First-principles data

Crystal  Space group  Case  Functional  Remark  Result
amorphous Ta$_2$O$_5$ surface with an OH density of 4.7 nm⁻²  -  H2O adsorbed on a full inhibitor layer of aniline (bound by aniline + OH* → C6H6N* + H2O; 3.9 per nm²), 1.27 nm² supercell  rev-vdW-DF2//r²SCAN+rVV10  r2SCAN+rVV10 missed its lab check on layers' densities and losses; one patch of a glass that a learned potential made; the slab has a lower form  molecular adsorption energy (negative if bound) -0.79 eV
pristine TiN(100)  -  reaction Ru(dmbd)(CO)3 → Ru(dmbd)(CO)2* + CO* (Ru(dmbd)(CO)3 = tricarbonyl(2,3-dimethylbutadiene)ruthenium) at a full inhibitor layer of 3-hexyne (bound by hexyne → C6H9* + ½ H2; 2.8 per nm²), surface cell area 1.78 nm², p = 10 Pa  transition-state theory on r²SCAN+rVV10  not checked against measurements; an unconfirmed saddle; its electronic state is in doubt; the product can fall back, so it assumes a further step that takes 1 s; with estimated vibrations  log10 of the net rate per site in s⁻¹, ignoring competing reactions (150 °C) -23.9; log10 of the net rate per site in s⁻¹, ignoring competing reactions (250 °C) -22.4; log10 of the net rate per site in s⁻¹, ignoring competing reactions (350 °C) -21.4
substitutional Mo atom in the top layer of W(100)  -  -  rev-vdW-DF2  -  height of Mo above the clean surface's top atoms 0.01 Å; displacement of Mo from the lattice site 0.01 Å; distance from Mo to the nearest W 2.50 Å; Bader charge of Mo 0.01 e; largest displacement of a host atom 0.03 Å
RuAl (ruthenium aluminide)  Pm-3m  unsupported (110) film with a thickness of 1.9 nm, made, 9 layers of atoms, upper face decorated with ordered oxygen adatoms (7.9 nm⁻²), J ∥ [001], T = 300 K  RPBE on rescaled r²SCAN geometries  not checked against measurements; functionals differ widely on its moments  ballistic conductance per width (Fermi level shifted by -0.2 eV) 28.8 G₀/nm; ballistic conductance per width (Fermi level shifted by -0.1 eV) 27.4 G₀/nm; ballistic conductance per width (Fermi level shifted by +0.1 eV) 27.1 G₀/nm; ballistic conductance per width (Fermi level shifted by +0.2 eV) 23.8 G₀/nm
bare AlN(10-10)  -  surface N atom (bonded to 3 Al, and to Al of the adsorbate; level with the adsorbate-free surface's top heavy atom) beside intact adsorbed AlMe2Cl, coverage 1.08 per nm²  r²SCAN ΔSCF on r²SCAN+rVV10 geometries  its lab check passed, but had no case like this; at best metastable, as a reacted form is lower  core-level N 1s binding energy (from the vacuum level of the adsorbate-free surface, calibrated to one measured line) 401.34 eV; core-level N 1s binding-energy shift (relative to the substrate's own line) 0.23 eV; initial-state part of the N 1s shift (relative to the substrate's own line) 0.01 eV; final-state (screening) part of the N 1s shift (relative to the substrate's own line) 0.22 eV
gas-phase dissociative ionization e⁻ + GeCl2(NMe3) → GeCl(NMe3)⁺ + Cl + 2 e⁻  -  -  r²SCAN-D4//ωB97X-D3(BJ)  not checked against measurements  thermochemical threshold energy at 0 K 10.23 eV
Rh (rhodium)  Fm-3m  under uniaxial tension along [111], all other stress components relaxed  r2SCAN  run without spin, though a magnetic state lies lower at the highest stress; past the first instability in r2SCAN  volume change (at 10% tensile strain) 6.5 %; volume change (at 12.5% tensile strain) 8.2 %; volume change (at 15% tensile strain) 9.9 %; volume change (at 17.5% tensile strain) 11.6 %; volume change (at 20% tensile strain) 13.4 %; volume change (at 22.5% tensile strain) 15.2 %
the gas-phase dissociative ionization e⁻ + SiHMe2 → SiMe2⁺ + H + 2 e⁻  -  -  B2GP-PLYP-D3(BJ)//ωB97X-D3(BJ)  not checked against measurements  thermochemical threshold energy at 0 K 10.45 eV